First-principles data

| Formula | Symmetry | Case | Functional | Remark | Magnetic moment [μB per atom] |
|---|---|---|---|---|---|
| MnSc2O | R3m | - | r2SCAN | - | 0.6 |
| HFeO2 | P1 | - | HSE06 | - | 0.0 |
| MgMn4Se2Te3 | I-4m2 | - | PBEsol | - | 2.0 |
| Ba2MnTeO6 | Fm-3m | ε_biax = -0.75% in the (001) plane | r2SCAN | not the ground state | 0.5 |